When NaAlO₂ (P4₁2₁2) (T = 300 K) is calculated with r2SCAN, the median mean free path Λ of thermal energy carriers is 34 nm, the κ-weighted median phonon speed is 3.7 km s⁻¹ and the median τ_ph (heat carriers) is 6.5 ps.

When electrons in BaSnSi3O9 (P-6c2) is calculated with HSE06 + SOC, the thermopower at 300 K for a doping level of 1e+18 cm⁻³ is -408 μV K⁻¹, the thermopower at 300 K for a doping level of 1e+19 cm⁻³ is -217 μV K⁻¹ and the thermopower at 300 K for a doping level of 1e+20 cm⁻³ is -67 μV K⁻¹.

When YCrIrO6 (P-31c) is calculated with r2SCAN+U and HSE06, the highest polar longitudinal optical phonon frequency is 715 cm-1.

When Ba₂PdZrO₆ (Fm3̄m) (T = 300 K) is calculated with r2SCAN, the 50% thermal conductivity accumulation frequency is 74 cm-1 and the 90% thermal conductivity accumulation frequency is 239 cm-1.